Simulation summary

Calculations on Tl3VSe4 in No. 217 ((111)-plane biaxial strain: +4.5%, cell clamped out of plane) with PBEsol yield a total (electronic + ionic) dielectric constant of 28.4.
Calculations on Li6PO5Br in No. 216 with r2SCAN yield a total (electronic + ionic) dielectric constant of 9.4.
Calculations on B2S3 in Cmc21 (-0.5% uniaxial strain along [100]) with r2SCAN+D3(BJ) yield a total (electronic + ionic) dielectric constant of 8.0.
Calculations on LaSeO3F in No. 2 with r2SCAN yield a total (electronic + ionic) dielectric constant of 8.7.
Calculations on ScVO4 in No. 63 with PBEsol yield a total (electronic + ionic) dielectric constant of 14.6.
Calculations on MgCdZnO3 in No. 164 (-2% uniaxial strain parallel to [0001]) with r2SCAN yield a total (electronic + ionic) dielectric constant of 16.7.
With PBEsol, we obtain for ordered Sc0.4In0.4Al0.2N in No. 166 a total (electronic + ionic) dielectric constant of 36.1.
Calculations on Ca4BiTeSBr in No. 119 with r2SCAN yield a total (electronic + ionic) dielectric constant of 20.1.
Calculations on Cs3BO3 in No. 176 with r2SCAN yield a total (electronic + ionic) dielectric constant of 5.4.
With PBEsol, we obtain for KLiGeF6 in No. 149 a total (electronic + ionic) dielectric constant of 5.1.
Calculations on Na2BeGeS4 in I-4 with PBEsol yield a total (electronic + ionic) dielectric constant of 9.5.
Calculations on Ag2Au2SnPbO4 in C2 with PBEsol (remark: doubtful) yield a total (electronic + ionic) dielectric constant of 16.0.
With PBEsol, we obtain for Al2Se5 in No. 87 (-1% uniaxial strain parallel to [100]) a total (electronic + ionic) dielectric constant of 19.9.
With r2SCAN+D3(BJ)-ATM, we obtain for NaCdClBr2 in No. 11 a total (electronic + ionic) dielectric constant of 7.0.
Calculations on NaAgPbCdCl6 in No. 146 with r2SCAN yield a total (electronic + ionic) dielectric constant of 11.0.
With PBEsol, we obtain for SrSc2SnO6 in No. 146 (at 4 GPa) a total (electronic + ionic) dielectric constant of 15.4.
With PBEsol, we obtain for Sr2Ca3Bi2O2 in No. 115 (remark: doubtful) a total (electronic + ionic) dielectric constant of 44.0.
With r2SCAN, we obtain for La4N2S3 in C2/c (+3% uniaxial strain along [010], other dimensions held) a total (electronic + ionic) dielectric constant of 22.8.
Calculations on KInC2O6 in R-3 (+1.6% biaxial strain in the (0001) plane, other dimensions held) with PBEsol yield a total (electronic + ionic) dielectric constant of 7.5.
Calculations on Be3ZnTe4 in P-43m with PBEsol yield a total (electronic + ionic) dielectric constant of 9.4.
With PBEsol, we obtain for ZrPbO4 in Cmmm (remark: doubtful) a total (electronic + ionic) dielectric constant of 24.3.
With PBEsol, we obtain for MgZn3Se2STe in Cm (remark: doubtful) a total (electronic + ionic) dielectric constant of 9.9.
With r2SCAN, we obtain for CaPbS2 in No. 166 a total (electronic + ionic) dielectric constant of 29.4.
Calculations on ordered Sc2Se1.5S0.5Te in No. 5 (+1% equibiaxial strain in (010)) with r2SCAN yield a total (electronic + ionic) dielectric constant of 21.3.
In the lab, unstrained MgTe (β, wurtzite, P63mc) shows a static permittivity of 6.1. With PBEsol, we obtain for NiAs-type MgTe in No. 194 (+1% equibiaxial strain in (0001)) a total (electronic + ionic) dielectric constant of 19.8.
With r2SCAN, we obtain for CdBe3S3Se in No. 25 a total (electronic + ionic) dielectric constant of 8.3.
Calculations on YNbO4 in No. 141 with r2SCAN+D3(BJ)-ATM yield a total (electronic + ionic) dielectric constant of 12.4.
Calculations on ordered MgAl1.5In0.5O4 in No. 8 (in the Mg2Al3GaO8 lattice) with r2SCAN yield a total (electronic + ionic) dielectric constant of 12.6.
With r2SCAN, we obtain for CsBe2Cl5 in No. 5 a total (electronic + ionic) dielectric constant of 5.1.
With PBEsol, we obtain for ordered Mg0.25Cd0.25Zn0.5Te0.75S0.25 in No. 8 (remark: doubtful) a total (electronic + ionic) dielectric constant of 10.9.
With PBEsol, we obtain for MgSnTe2 in No. 156 a total (electronic + ionic) dielectric constant of 21.3.
Calculations on ordered CaAs0.25P2.75 in No. 1 (+1% equibiaxial strain in (100)) with r2SCAN yield a total (electronic + ionic) dielectric constant of 17.8.